Q: What does WC give for RuCoNiAl3 (P4mm, tetragonal) (remark: doubtful: it includes the strain energy of another functional's geometry)?
A: The enthalpy of formation is -0.64 eV per atom.

Q: What does DFT-r2SCAN give for Cu3InAl2 (P4/mmm)?
A: The electronic density of states near the Fermi level (within about 0.2 eV) is 0.270 states/eV per atom, the polarization-averaged intraband plasma energy is 7.025 eV, the intraband plasma energy for polarisation parallel to the basal plane is 7.255 eV, the Drude ħω_p (c-axis component) is 6.540 eV, the mean ρ0 × λ over crystal directions is 10.25 10⁻¹⁶ Ω m² and the ab-plane ρ × λ is 9.680 10⁻¹⁶ Ω m².

Q: What does MACE-MPA-0 (machine-learned potential) give for CoNiPd (Imm2, orthorhombic)?
A: The enthalpy of formation is 0.05 eV per atom.

Q: What does DFT-HSE06 give for CdPb2S3 (Immm)?
A: The computed minimum direct band gap is 1.781 eV and the hole conductivity effective mass (directional harmonic mean) is 0.292 m_e.